crystal & space group & functional & result \\
\hline
MgNbRh2 & I4/mmm & r2SCAN meta-GGA & states at the Fermi level per eV per atom of its element (Nb 4d) 0.61; states at the Fermi level per eV per atom of its element (Rh 4d) 0.31 \\
KPtF$_{6}$ & R$\bar{3}$ & r2SCAN meta-GGA & states at the Fermi level per eV per atom of its element (Pt 5d) 2.74; states at the Fermi level per eV per atom of its element (F 2p) 0.54 \\